r²SCAN with spin–orbit coupling predicts that Ni$_{2}$AuSn$_{4}$ in R$\bar{3}$m, rhombohedral (remark: not checked against measurements) has a total Fermi surface area, summed over both spins of 23.2 Å⁻², a v$_{F}$ (Fermi-surface average) of 8.76 ×10⁵ m/s and a g(E$_{F}$), electronic density of states per atom at the Fermi level of 0.361 states/(eV atom).
RPBE gives alpha-tungsten monoboride (remark: not checked against measurements) a total Fermi surface area, summed over both spins of 28.7 Å⁻², a v$_{F}$ (Fermi-surface average) of 6.85 ×10⁵ m/s and a g(E$_{F}$), electronic density of states per atom at the Fermi level of 0.307 states/(eV atom).
r²SCAN predicts that ZrPtGa in P$\bar{6}$2m, hexagonal (remark: not checked against measurements; the lattice has imaginary phonons at 295 K in one or more functionals) has a total Fermi surface area, summed over both spins of 11.0 Å⁻², a v$_{F}$ (Fermi-surface average) of 5.89 ×10⁵ m/s and a g(E$_{F}$), electronic density of states per atom at the Fermi level of 0.210 states/(eV atom).
GGA-PBEsol gives CaAg$_{2}$ in Imma, orthorhombic (remark: not checked against measurements) a total Fermi surface area, summed over both spins of 20.4 Å⁻², a v$_{F}$ (Fermi-surface average) of 8.20 ×10⁵ m/s and a g(E$_{F}$), electronic density of states per atom at the Fermi level of 0.359 states/(eV atom).